[LAK] HfRhAgSn (F-43m): formation energy = -0.30 eV/atom
[PET-OMat-S (machine-learned potential)] V7Ni (Im-3m): formation energy = -0.05 eV/atom
[r²SCAN] TaCu2 (I4/mmm): formation energy = 0.11 eV/atom
[LDA] Hf4CB (I41md) (remark: doubtful: it includes the strain energy of another functional's geometry): formation energy = -0.46 eV/atom